## low-density amorphous InGaZnO4 (5.53 g/cm³), O atom (bonded to 3 In at 2.00 to 2.10 Å), defect-free, quenched sample 3
LAK on r2SCAN geometries results
remark: such values missed their lab check; a learned potential made the glass
¹⁷O quadrupolar coupling constant C_Q: 5.61 MHz